DFT results

Crystal & Functional & Remark & Result \\
\hline
amorphous La0.9Ti0.1O0.94N0.4 on 4H-SiC & dielectric-dependent PBE0 & a learned potential made the glass & theoretical insulator bandgap E$_{g}$ 3.196 eV \\
In$_{x}$Ga$_{1-x}$As (x = 0.5)/InP heterojunction on InP(110) & HSE06 + spin-orbit coupling & - & conduction-band offset (InP minus In$_{0.5}$Ga$_{0.5}$As) 0.295 eV; valence-band offset (In$_{0.5}$Ga$_{0.5}$As minus InP) 0.446 eV; theoretical bandgap of In$_{0.5}$Ga$_{0.5}$As 0.644 eV; theoretical bandgap of InP 1.384 eV \\